DFT results

Ge2Sb2Se2TeS2 [Cm]
functional: GGA-PBEsol
remark: doubtful: it includes the strain energy of another functional's geometry
ΔE_mix vs. Cm Ge2Sb2Se2Te3 and Cm Ge2Sb2Se2S3: 17.72 meV/atom